Simulation summary

HSEsol gives As on Si's site next to interstitial F in alpha-quartz SiO2 (P3221) (in its lowest form at each charge) (remark: the supercell may bias an open shell's anisotropy; not checked against measurements) a slope of defect formation energy vs. (001) biaxial tensile strain, charge state +1, Fermi level at VBM of -7 meV/%, a lowest slope of formation energy vs. tensile strain among defect orientations, uniaxial stress along [100], charge +1, Fermi level at the valence band maximum of -21 meV/% and a maximum strain derivative of the defect formation energy over orientations, uniaxial tension along [100], charge state +1, Fermi level at the VBM of 8 meV/%.